{"formula": "(110)-oriented antiperovskite AlCe₃N surface", "sg": "Pm3̄m", "xc": "DFT-r2SCAN", "specific surface energy [J m-2]": 1.1}
{"formula": "(100)-oriented orthorhombic ErRb₂Cl₅ surface", "sg": "Pnma", "xc": "r2SCAN+rVV10", "specific surface energy [J m-2]": 0.2}
{"formula": "In24Al7SbN32", "sg": "P1", "case": "(1-10) surface", "xc": "DFT-r2SCAN", "specific surface energy [J m-2]": 1.4}
{"formula": "(001)-oriented tetragonal CrRaO₄ surface", "sg": "I4₁/a", "case": "without spin polarization", "xc": "DFT-r2SCAN", "specific surface energy [J m-2]": 0.4}
{"formula": "(010)-oriented olivine-type InLiGeO₄ surface", "xc": "DFT-r2SCAN", "specific surface energy [J m-2]": 1.0}
{"formula": "(100)-oriented monoclinic CuLa₁₆O₁₆Se₃S₈ surface", "sg": "Cm", "xc": "DFT-r2SCAN", "specific surface energy [J m-2]": 0.6}
{"formula": "(102)-oriented tetragonal Mo₂SrNaO₆ surface", "sg": "P4/mmm", "xc": "r2SCAN+rVV10", "specific surface energy [J m-2]": 1.5}
{"formula": "(101̄3)-oriented hexagonal BeTaB surface", "sg": "P6₃/mmc", "xc": "DFT-r2SCAN", "specific surface energy [J m-2]": 3.7}
{"formula": "(113)-oriented tetragonal YCsS₄ surface", "sg": "P4/nbm", "xc": "r2SCAN+rVV10", "specific surface energy [J m-2]": 0.5}
{"formula": "Ta3Ga2N", "sg": "P4132", "case": "(221) surface", "xc": "DFT-r2SCAN", "specific surface energy [J m-2]": 2.0}
{"formula": "(110)-oriented tetragonal Al₂GaTi surface", "sg": "I4/mmm", "xc": "DFT-r2SCAN", "specific surface energy [J m-2]": 1.8}
{"formula": "(0001)-oriented trigonal Mo₃CsCl₇ surface", "sg": "P3̄1c", "xc": "r2SCAN+rVV10", "specific surface energy [J m-2]": 0.2}
{"formula": "(101)-oriented tetragonal Na₂RbSbSe₄ surface", "sg": "I4̄2m", "xc": "DFT-r2SCAN", "specific surface energy [J m-2]": 0.3}
{"formula": "(010)-oriented monoclinic Sr₃In₂P₄O₁₆ surface", "sg": "P2₁/c", "xc": "DFT-r2SCAN", "specific surface energy [J m-2]": 0.7}
{"formula": "(121)-oriented orthorhombic RhTiGe surface", "sg": "Ima2", "xc": "DFT-r2SCAN", "specific surface energy [J m-2]": 1.9}
{"formula": "(101̄1)-oriented rhombohedral AlIr₃Pr₂ surface", "sg": "R3̄m", "xc": "DFT-r2SCAN", "specific surface energy [J m-2]": 1.6}
{"formula": "(201)-oriented orthorhombic NiTb₃Si₂ surface", "sg": "Pnma", "xc": "DFT-r2SCAN", "specific surface energy [J m-2]": 1.3}
{"formula": "B2 IrAl", "sg": "Pm-3m", "case": "(221) surface", "xc": "DFT-r2SCAN", "specific surface energy [J m-2]": 2.4}
{"formula": "BaMg2Sb2", "sg": "P-3m1", "case": "(20-21) surface", "xc": "DFT-r2SCAN", "specific surface energy [J m-2]": 0.5}
{"formula": "(012)-oriented orthorhombic Ag₂BaTe₂ surface", "sg": "Pnma", "xc": "DFT-r2SCAN", "specific surface energy [J m-2]": 0.4}
{"formula": "BaAg4", "sg": "C2/m", "case": "(100) surface", "xc": "DFT-r2SCAN", "specific surface energy [J m-2]": 0.7}
{"formula": "(100)-oriented fcc In surface", "lab value": "In (I4/mmm): mean surface energy 0.63 J/m² (generally measured just below melting point)", "xc": "DFT-r2SCAN", "specific surface energy [J m-2]": 0.4}
{"formula": "Th2CBr3", "sg": "C2/m", "case": "(20-1) surface", "xc": "r2SCAN+rVV10", "specific surface energy [J m-2]": 0.2}
{"formula": "(110)-oriented monoclinic Hf₄C₃ surface", "sg": "C2/c", "xc": "DFT-r2SCAN", "specific surface energy [J m-2]": 2.7}